{"compound": "tetramethylethylenediamine adsorbed on α-cristobalite SiO2(101) with 4.9 single silanols per nm²", "system": "associative (non-dissociative) adsorption at 0.61 nm⁻²", "method": "ωB97M-V//r²SCAN+rVV10", "remark": "the same calculation in r2SCAN+rVV10 missed its lab check", "adsorption energy (negative if bound) [eV]": -1.30}
{"compound": "MeNH2 adsorbed on amorphous Al2O3 with 7.2 OH per nm²", "system": "associative (non-dissociative) adsorption at 0.90 nm⁻²", "method": "rev-vdW-DF2//r²SCAN+rVV10", "remark": "not checked against measurements; one small patch, and a learned potential made the glass; the surface is metastable, as it has a lower form", "adsorption energy (negative if bound) [eV]": -1.33}
{"compound": "H2O adsorbed on Ru(0001) already carrying 11.8 O adatoms per square nanometre", "system": "in-plane cell area 1.02 nm²", "method": "optB88-vdW//rev-vdW-DF2", "remark": "the same calculation in rev-vdW-DF2 missed its lab check on clean surfaces; the layer rearranges into a higher form than its reference, and a lower one may exist", "adsorption energy (negative if bound) [eV]": -1.02, "change in adsorption energy from the clean surface (positive if weaker) [eV]": -0.41}
{"compound": "Si(100)-(2×1) with one OH and one H on each dimer (OH all on the same side of the row) and adsorbed NbCl5", "system": "associative (non-dissociative) adsorption at 0.85 nm⁻²", "method": "r²SCAN+rVV10", "remark": "not checked against measurements", "adsorption energy (negative if bound) [eV]": -1.40}